{"compound": "α-cristobalite SiO₂(101) with a surface Si-H density of 4.9 nm⁻²", "system": "etch step (*O)3SiH + HF(g) + H2O(g) → (*O)2SiHF + *OH + H2O(g) (HF breaking the Si-O back bond, with H2O as the proton's relay), 1.63 nm² supercell", "method": "r²SCAN+rVV10", "remark": "this method missed its lab check on barriers; a better way to the gas may need less", "largest forward energy span between any two states of the reaction profile, including desorption [eV]": 0.86}
{"compound": "H-covered Si(001)-2×1", "system": "reaction GeH3(g) + H* → GeH4(g) (abstraction by a radical) at a surface Ge atom next to Ge, 2.36 nm² cell", "method": "HSE06-D3(BJ)//r²SCAN+rVV10 with a CCSD(T) cluster correction", "remark": "r2SCAN+rVV10 missed its lab check on barriers; no saddle was found", "maximum rise in energy from any state to a later one on the full reaction and desorption profile [eV]": 0.27}
{"compound": "amorphous Ta₂O₅ with 4.7 OH groups per square nanometer", "system": "reaction O-Zr(NEtMe)3* + H2O → O-Zr(NEtMe)2(OH)* + HNEtMe (co-reactant's ligand exchange; following O-H* + Zr(NEtMe)4 → O-Zr(NEtMe)3* + HNEtMe; the grafted Zr is bonded to one O and one OH of the surface), surface cell area 1.27 nm²", "method": "RPBE//r²SCAN+rVV10", "remark": "r2SCAN+rVV10 missed its lab check on barriers; a barrierless path may exist; a higher saddle may lie on the way; a lower path may exist; one patch of a glass that a learned potential made; other bonds change too; the path ends above the lowest product, and the step's own rise may be far lower; the saddle covers only a later part of the step", "maximum uphill energy along the full pathway through desorption, from any state to any later one [eV]": 0.00}
{"compound": "migration of the S atom from a deeper site toward the Si-terminated (110) surface of Mo₃Si", "system": "1.5 S/nm², most stable site at 2.15–4.3 Å depth → most stable site at depth ≤ 2.15 Å", "method": "rev-vdW-DF2", "remark": "not checked against measurements; metastable, as a structure with a displaced host atom lies over 1 eV lower", "zero-point-exclusive overall barrier height [eV]": 0.93, "shift in activation energy due to zero-point vibrations [eV]": -0.01, "pre-exponential factor at 300 °C [s⁻¹]": 5.6e+12}
{"compound": "fluorinated (110) surface of rutile SnO₂ bearing 9.3 F atoms per nm²", "system": "ligand transfer F* + AlCl2(CH3) → Cl* + AlFCl(CH3), which hands Cl to a top Sn atom (originally bonded to 5 O and 1 F), surface unit cell of 1.29 nm²", "method": "r²SCAN+rVV10", "remark": "this method missed its lab check on barriers; a lower path may exist; sensitive to the slab's thickness; the product has a lower form", "effective activation energy Ea,eff (largest uphill climb from any state to a later one, desorption included) [eV]": 3.07}
{"compound": "N out-diffusion at the Al-terminated θ-CuAl₂(001) surface", "system": "5.5 at./nm² of adsorbed N (4 per simulation cell), weakest-bound atom migrating from the deeper (2.15–5 Å) to the shallower (≤ 2.15 Å) subsurface region, most stable site in each, others as surface spectators", "method": "RPBE on rescaled rev-vdW-DF2 geometries", "remark": "not checked against measurements", "zero-point-exclusive overall barrier height [eV]": 1.00}
{"compound": "nitrogen ingress at the stepped (211) face of rhodium", "system": "N at 1.4 at./nm², from its strongest binding site on the surface to its strongest within 2.15 Å below it", "method": "rev-vdW-DF2", "remark": "this method missed its lab check", "zero-point-exclusive overall barrier height [eV]": 1.56, "shift in activation energy due to zero-point vibrations [eV]": -0.01, "pre-exponential factor at 300 °C [s⁻¹]": 7.2e+12}
{"compound": "N out-diffusion at the Al/Ru-terminated RuAl(110) surface", "system": "N coverage 1.3 nm⁻², lowest-energy subsurface site (depth ≤ 2.15 Å) → lowest-energy adsorption site", "method": "BEEF-vdW on rescaled rev-vdW-DF2 geometries", "remark": "not checked against measurements", "zero-point-exclusive overall barrier height [eV]": 0.22}
{"compound": "inward hydrogen diffusion at NiAl(100) (Al-terminated)", "system": "adsorbed hydrogen at 10.6 atoms per nm² (7 per cell), only the most loosely bound atom leaving the adlayer, from its most favorable surface site to its most favorable site at most 2.15 Å below the surface", "method": "rev-vdW-DF2", "remark": "not checked against measurements", "zero-point-exclusive overall barrier height [eV]": 0.70, "shift in activation energy due to zero-point vibrations [eV]": 0.02, "pre-exponential factor at 300 °C [s⁻¹]": 5.1e+12}
{"compound": "(011̄2) surface of InF₃", "system": "ligand transfer F* + SiCl4 → Cl* + SiFCl3, which hands Cl to a top In atom (originally bonded to 6 F), surface unit cell of 1.17 nm²", "method": "HSE06-D3(BJ)//r²SCAN+rVV10", "remark": "r2SCAN+rVV10 missed its lab check on barriers; a more strongly bound state lies off this path", "effective activation energy Ea,eff (largest uphill climb from any state to a later one, desorption included) [eV]": 0.37}
{"compound": "outward diffusion of S at the Si-terminated MnP-type RhSi(011) surface", "system": "axes b < a < c, 1.3 S atoms/nm², from its most stable site 2.15 to 4.3 Å deep to that up to 2.15 Å deep", "method": "RPBE on rescaled rev-vdW-DF2 geometries", "remark": "not checked against measurements; a whole plane shifted sideways, so it may depend on the slab's size; a lower route may have been missed; the saddle leads to a state with a displaced host atom", "zero-point-exclusive overall barrier height [eV]": 1.62}
{"compound": "β-phase Si₃N₄(0001) at coverages of 6.0 NH₂ nm⁻² and 6.0 NH nm⁻²", "system": "reaction N-H* + Al(OiPr)3 → N-Al(OiPr)2* + iPrOH (first ligand exchange), 1.50 nm² surface cell", "method": "RPBE//r²SCAN+rVV10", "remark": "r2SCAN+rVV10 missed its lab check on barriers; the path ends above the lowest product, and the step's own rise may be far lower", "maximum rise in energy from any state to a later one on the full reaction and desorption profile [eV]": 1.17}
{"compound": "MgF2(110)", "system": "ligand transfer F* + TiCl4 → Cl* + TiFCl3, which hands Cl to a top Mg atom (originally bonded to 5 F), 1.58 nm² cell", "method": "RPBE//r²SCAN+rVV10", "remark": "r2SCAN+rVV10 missed its lab check on barriers; a higher saddle may lie on the way; no saddle was found; the ligand ends on another atom", "effective activation energy Ea,eff (largest uphill climb from any state to a later one, desorption included) [eV]": 0.28}
{"compound": "sixfold-coordinated site on GaF₃(011̄2)", "system": "ligand transfer F* + SiHCl(CH3)2 → Cl* + SiHF(CH3)2, which hands Cl to a top Ga atom (originally bonded to 6 F), surface unit cell of 2.01 nm²", "method": "rev-vdW-DF2//r²SCAN+rVV10", "remark": "r2SCAN+rVV10 missed its lab check on barriers; a lower path may exist; a more strongly bound state lies off this path", "effective activation energy Ea,eff (largest uphill climb from any state to a later one, desorption included) [eV]": 1.08}
{"compound": "(100) surface of LiF", "system": "ligand transfer F* + Hacac → acac* + HF, which hands acac to a top Li atom (originally bonded to 5 F), surface unit cell of 1.18 nm²", "method": "HSE06-D3(BJ)//r²SCAN+rVV10", "remark": "r2SCAN+rVV10 missed its lab check on barriers; a higher saddle may lie on the way; a lower path may exist; includes a rearrangement after desorption; the barrier may be largely the molecule's release from another site; the saddle may be that of another motion", "effective activation energy Ea,eff (largest uphill climb from any state to a later one, desorption included) [eV]": 2.13}
{"compound": "hydroxylated bixbyite In₂O₃(111) with 3.4×10¹⁴ cm⁻² bridging OH groups", "system": "reaction OH* + HCOOH → O2CH* + H2O (surface group's replacement), surface cell area 1.78 nm²", "method": "rev-vdW-DF2//r²SCAN+rVV10", "remark": "not checked against measurements; no saddle was found; the barrier from the intact adsorbed state is unknown; the product isn't quite the equation's", "maximum uphill energy along the full pathway through desorption, from any state to any later one [eV]": 0.56}
{"compound": "hydroxylated monoclinic ZrO₂(1̄11) with 2.3 singly coordinated (terminal) OH, 2.3 bridging OH and 2.3 H₂O per nm²", "system": "reaction O-H* + Ta(NMe2)5 → O-Ta(NMe2)4* + HNMe2 (first ligand exchange), surface cell area 1.33 nm²", "method": "r²SCAN+rVV10", "remark": "this method missed its lab check on barriers; the path ends above the lowest product, and the step's own rise may be far lower", "maximum uphill energy along the full pathway through desorption, from any state to any later one [eV]": 0.73}
{"compound": "(101̄0) surface of ruthenium carrying 1.1 O per nm² on the terrace", "system": "etch step *Ru + *O → RuO(g) (the Ru is an adatom, and takes O from the terrace), surface unit cell of 0.92 nm²", "method": "RPBE//r²SCAN+rVV10", "remark": "not checked against measurements; its electronic state is in doubt; r2SCAN+rVV10's magnetism here may be an artefact; the open-shell product is less sure", "effective activation energy Ea,eff (largest uphill climb from any state to a later one, desorption included) [eV]": 5.22}
{"compound": "inward diffusion of Cl at the Si-terminated C49-TiSi2(021) surface", "system": "axes a < c < b, 1.2 Cl atoms/nm², from its most stable site on the surface to that up to 2.37 Å deep", "method": "RPBE on rescaled rev-vdW-DF2 geometries", "remark": "not checked against measurements; the real surface would probably be partly covered by its own adatoms; the saddle leads to a state with a displaced host atom", "zero-point-exclusive overall barrier height [eV]": 6.66}
{"compound": "hydroxylated monoclinic HfO₂(1̄11) with 2.3 singly coordinated (terminal) OH, 2.3 bridging OH and 2.3 H₂O per nm²", "system": "reaction O-H* + Zr(NMe2)4 → O-Zr(NMe2)3* + HNMe2 (first ligand exchange), surface cell area 1.31 nm²", "method": "RPBE//r²SCAN+rVV10", "remark": "r2SCAN+rVV10 missed its lab check on barriers; a barrierless path may exist; includes a rearrangement after desorption; other bonds change too", "maximum uphill energy along the full pathway through desorption, from any state to any later one [eV]": 1.41}
{"compound": "inward migration of atomic phosphorus at the (110) surface of tungsten", "system": "P coverage 1.8 nm⁻², inward, lowest-energy surface site → lowest-energy site at 2.15–4.3 Å depth", "method": "RPBE on rescaled rev-vdW-DF2 geometries", "remark": "not checked against measurements; the saddle leads to a state with a displaced host atom", "zero-point-exclusive overall barrier height [eV]": 8.33}
{"compound": "(001) surface of SnF₄", "system": "ligand transfer F* + BCl3 → Cl* + BFCl2, which hands Cl to a top Sn atom (originally bonded to 6 F; already with 1 Cl in place of as many F), surface unit cell of 1.65 nm²", "method": "HSE06-D3(BJ)//r²SCAN+rVV10", "remark": "r2SCAN+rVV10 missed its lab check on barriers; the product has a lower form", "effective activation energy Ea,eff (largest uphill climb from any state to a later one, desorption included) [eV]": 1.38}
{"compound": "hydroxylated β-Ga₂O₃(010) surface (5.8 terminal OH nm⁻², 5.8 bridging OH nm⁻²)", "system": "reaction O-H* + HfCl4 → O-HfCl3* + HCl (first ligand exchange), surface cell area 1.37 nm²", "method": "HSE06-D3(BJ)//r²SCAN+rVV10", "remark": "r2SCAN+rVV10 missed its lab check on barriers; a higher saddle may lie on the way; the path ends above the lowest product, and the step's own rise may be far lower", "maximum uphill energy along the full pathway through desorption, from any state to any later one [eV]": 1.81}
{"compound": "Si(110), with one H on each top Si atom", "system": "etch step (*Si)(*SiH)2Si• + F2(g) → (*Si)(*SiH)2SiF + F(g) (the dangling bond taking F from F2), 1.25 nm² cell", "method": "rev-vdW-DF2//r²SCAN+rVV10", "remark": "r2SCAN+rVV10 missed its lab check on barriers; no saddle was found; other bonds change too; semilocal DFT tends to lower or remove radicals' barriers", "largest forward energy span between any two states of the reaction profile, including desorption [eV]": 3.80}